Simulation summary

| formula | case | method | remark | reverse activation barrier from the separately adsorbed products [eV] |
|---|---|---|---|---|
| the reaction CH4* → CH3* + H* on Si-terminated tetragonal MoSi2(112) precovered with 6.5 CH3 per nm² | 1.24 nm² cell | optB88-vdW//rev-vdW-DF2 | the same calculation in rev-vdW-DF2 missed its lab check on clean surfaces' barriers; the surface itself rearranges; the layer rearranges into a higher form than its reference, and a lower one may exist; an adsorbed state may be short-lived; the layer has a lower arrangement that the search missed; may include a further rebuilding of the surface | 1.33 |